At the sX-LDA level, the (11-20) surface of BaSrBiAt [R3m] (10.0 Å film) (remark: doubtful: it includes the strain energy of another functional's geometry) shows a surface formation energy of 0.51 J m-2.

At the PBEsol level, Co2Ni(110) surface [I4/mmm, No. 139] (8.6 Å thick film) shows a surface formation energy of 2.87 J m-2.

According to HSE06, the (11-20) surface of Sr3Ni3Ga4 [R3m] (5.1 Å film) (remark: doubtful: it includes the strain energy of another functional's geometry) has a surface formation energy of 1.00 J m-2.

According to r2SCAN+SOC, the (010) surface of In3GaPSb3 [Cm] (11.1 Å film) (remark: doubtful: it includes the strain energy of another functional's geometry) has a surface formation energy of 0.48 J m-2.

At the r2SCAN level, BaCaAs2(11-20) surface [P-6m2, No. 187] (14.2 Å thick film) shows a surface formation energy of 0.82 J m-2.

According to HSE06, the (110) surface of V10Co [C2/m] (7.7 Å film) (remark: doubtful: it includes the strain energy of another functional's geometry) has a surface formation energy of 2.92 J m-2.

According to r2SCAN+D3(BJ), Ta2WGe3Si3(001) surface [C2, No. 5] (13.2 Å thick film) has a surface formation energy of 2.37 J m-2.

At the rigid-ion Morse (force field) level, the (11-20) surface of strontium titanium oxide (SrTiO3) [R-3, No. 148] (8.0 Å thick film) shows a surface formation energy of 0.98 J m-2.

According to MACE-MPA-0 (machine-learned potential), the (010) surface of Ti4MoBi [C2/m] (5.1 Å film) has a surface formation energy of 1.67 J m-2.

At the BEEF-vdW level, Y4ZnGa3(100) surface [Imm2, No. 44] (6.0 Å thick film) (remark: doubtful: it includes the strain energy of another functional's geometry) shows a surface formation energy of 1.21 J m-2.

According to SCAN+rVV10, InGa2P2Sb(010) surface [Cm, No. 8] (4.1 Å thick film) (remark: doubtful: it includes the strain energy of another functional's geometry) has a surface formation energy of 0.61 J m-2.

At the SevenNet-0 (machine-learned potential) level, Sc6Ru5Ge(001) surface [Immm, No. 71] (13.5 Å thick film) shows a surface formation energy of 1.59 J m-2.

At the PBEsol level, the (110) surface of barium holmium tantalate (Ba2HoTaO6) [Fm-3m, No. 225] (11.9 Å thick film) (remark: doubtful: the run may have ended in a false, metastable or unconverged electronic or spin state) shows a surface formation energy of 1.37 J m-2.

According to vdW-DF3-opt1, the (110) surface of CoPS [P21/c] (11.3 Å film) (remark: doubtful: it includes the strain energy of another functional's geometry) has a surface formation energy of 1.99 J m-2.

At the HISS+SOC level, the (010) surface of MgHg2SeTe2 [Cm] (9.0 Å film) (remark: doubtful: it includes the strain energy of another functional's geometry) shows a surface formation energy of 0.22 J m-2.

According to r2SCAN, Ta3WMo(110) surface [C2/m, No. 12] (8.6 Å thick film) has a surface formation energy of 3.23 J m-2.

At the HSEsol level, KAgSe(100) surface [P4/nmm, No. 129] (4.4 Å thick film) (remark: doubtful: it includes the strain energy of another functional's geometry) shows a surface formation energy of 0.33 J m-2.

At the r2SCAN+SOC level, the (100) surface of ScPtIn2 [I4/mmm] (11.2 Å film) (remark: doubtful: it includes the strain energy of another functional's geometry) shows a surface formation energy of 0.95 J m-2.

According to PBEsol, the (010) surface of Sr3Zn2Sn4 [C2/m] (9.3 Å film) has a surface formation energy of 0.72 J m-2.

According to HSE06, CaRhGeSi2(100) surface [I4mm, No. 107] (6.2 Å thick film) (remark: doubtful: it includes the strain energy of another functional's geometry) has a surface formation energy of 1.02 J m-2.

At the PET-OMat-S (machine-learned potential) level, Rh2AsSb(001) surface [P21/c, No. 14] (11.5 Å thick film) shows a surface formation energy of 1.22 J m-2.

At the PBEsol level, the (11-20) surface of HfZrCS [R3m] (8.4 Å film) shows a surface formation energy of 2.57 J m-2.

At the PET-OMat-S (machine-learned potential) level, ScAg2Zn(001) surface [Cmcm, No. 63] (4.6 Å thick film) shows a surface formation energy of 0.94 J m-2.

According to HSEsol, TiMoAl2(010) surface [Imm2, No. 44] (12.6 Å thick film) (remark: doubtful: it includes the strain energy of another functional's geometry) has a surface formation energy of 2.13 J m-2.

At the PET-MAD-S 1.6 (machine-learned potential) level, ZrWMoN2(010) surface [Cc, No. 9] (10.4 Å thick film) shows a surface formation energy of 2.56 J m-2.

At the HISS level, the (100) surface of La5GaSe4 [I4/m] (4.8 Å film) (remark: doubtful: it includes the strain energy of another functional's geometry) shows a surface formation energy of 0.90 J m-2.

At the r2SCAN level, AgCu9(110) surface [P4/mmm, No. 123] (3.7 Å thick film) shows a surface formation energy of 1.58 J m-2.

According to HSE06, Ba2RuO2Se2(010) surface [C2/m, No. 12] (8.0 Å thick film) (remark: doubtful: it includes the strain energy of another functional's geometry) has a surface formation energy of 0.62 J m-2.

According to r2SCAN+rVV10, the (100) surface of disilicon carbide (Si2C) [I-4m2, No. 119] (8.1 Å thick film) has a surface formation energy of 1.81 J m-2.

According to HSE06, MgLaY(100) surface [I4mm, No. 107] (3.7 Å thick film) (remark: doubtful: it includes the strain energy of another functional's geometry) has a surface formation energy of 0.94 J m-2.

At the TM level, TaRuRhGa(100) surface [I-4m2, No. 119] (4.1 Å thick film) (remark: doubtful: it includes the strain energy of another functional's geometry) shows a surface formation energy of 2.73 J m-2.

At the HISS level, AuSnSb2(110) surface [I-42d, No. 122] (9.0 Å thick film) (remark: doubtful: it includes the strain energy of another functional's geometry) shows a surface formation energy of 0.41 J m-2.